First-principles data

We ran GGA-PBEsol on Ge substituting for Al in ZrNbAlC (P-3m1) (1 in 8) and found that its density of states within about 0.4 eV of the Fermi energy is 0.374 states/eV per atom. When a neutral Sn-on-Pd antisite (site 2 of 5) in NbPd12Sn3 (P4/mmm) (32-atom cell) is calculated with GGA-PBEsol, the density of states within about 0.4 eV of the Fermi energy is 0.479 states/eV per atom. When a tin dopant on a silicon site in niobium silicide Nb3Si2 (P4/mbm) (1 in 12) is calculated with HSE06 hybrid DFT, the density of states within about 0.4 eV of the Fermi energy is 0.440 states/eV per atom. When LaRh2Si2N (I4/mmm) is calculated with r2SCAN meta-GGA, the density of states within about 0.4 eV of the Fermi energy is 0.370 states/eV per atom. We ran HSE06 hybrid DFT on a neutral copper interstitial in Au-Cu-Sn compound AuCuSn2 (P1) (24-atom cell) and found that its density of states within about 0.4 eV of the Fermi energy is 0.317 states/eV per atom. When a neutral yttrium vacancy (16-fold site) in Y-Ni-In-Sn compound Y4Ni2InSn4 (P-1) (33-atom cell) is calculated with r2SCAN meta-GGA, the density of states within about 0.4 eV of the Fermi energy is 0.495 states/eV per atom. When the Cr-Au compound CrAu2 (I4/mmm) is calculated with r2SCAN meta-GGA, the density of states within about 0.4 eV of the Fermi energy is 0.488 states/eV per atom and the largest local magnetic moment (spin contribution) is 3.790 Bohr magnetons. When a neutral Pd vacancy in V2Pd2C (R-3m) (35-atom cell) is calculated with r2SCAN meta-GGA, the density of states within about 0.4 eV of the Fermi energy is 0.868 states/eV per atom. We ran optB88-vdW on a neutral zinc vacancy in La-Ag-Cu-Zn compound LaAgCuZn3 (P-6m2) (36-atom cell) and found that its density of states within about 0.4 eV of the Fermi energy is 0.488 states/eV per atom. When In substituting for Ir in L12 TiIr3 (Pm-3m) (1 in 24) is calculated with HSE06 hybrid DFT, the density of states within about 0.4 eV of the Fermi energy is 0.439 states/eV per atom. We ran GGA-PBEsol on the iron cobalt arsenide FeCoAs4 (P2/m) (remark: doubtful: the average over energy may be far from the value at the Fermi level itself, and can even change the other way) and found that its density of states within about 0.4 eV of the Fermi energy is 0.378 states/eV per atom. We ran AM05 on a neutral zinc vacancy (site 1 of 3) in strontium zinc aluminum germanide Sr2Zn4AlGe3 (P-4m2) (30-atom cell) and found that its density of states within about 0.4 eV of the Fermi energy is 0.290 states/eV per atom. When the La-Rh-Co compound La8Rh5Co (I-4) is calculated with r2SCAN meta-GGA, the density of states within about 0.4 eV of the Fermi energy is 0.575 states/eV per atom. We ran r2SCAN meta-GGA on an antimony dopant on a tin site in Mg-Au-Sn compound Mg3Au4Sn (Im-3m) (1 in 4) and found that its density of states within about 0.4 eV of the Fermi energy is 0.269 states/eV per atom. When a tungsten dopant on a hafnium site in Hf-Fe-Al compound HfFe4Al (F-43m) (1 in 4) is calculated with MN15-L, the density of states within about 0.4 eV of the Fermi energy is 0.696 states/eV per atom, the spin polarization P close to the Fermi level is -36.95 %, the cell spin magnetic moment is 33.22 Bohr magnetons and the largest local magnetic moment (spin contribution) is 2.604 Bohr magnetons. We ran AM05 on a neutral Ir vacancy in IrRhCuSi (F-43m) (32-atom cell) and found that its density of states within about 0.4 eV of the Fermi energy is 0.458 states/eV per atom.